Calculated properties

According to HSE06, a (110) slab of tetragonal V₂MoPd [P4/mmm, No. 123] (10.8 Å thick film) has an average DOS within approximately ±0.2 eV of the Fermi level of 0.642 states/eV per atom.
At the r2SCAN level, a (10-10) slab of trigonal Ba₆NiAu [P-31c, No. 163] (13.3 Å thick film) shows an average DOS within approximately ±0.2 eV of the Fermi level of 0.874 states/eV per atom.
At the HSE12s level, the (10-10) surface of PdNi5 [P-62m] (3.8 Å film) shows an average DOS within approximately ±0.2 eV of the Fermi level of 0.223 states/eV per atom, a spin polarisation in the vicinity of the Fermi level of 8.68 % and a max. atomic spin moment ms of 1.047 μ_B.
According to HSE06, a (101) film of PtSi (slab thickness of about 8 Å) has an average DOS within approximately ±0.2 eV of the Fermi level of 0.359 states/eV per atom.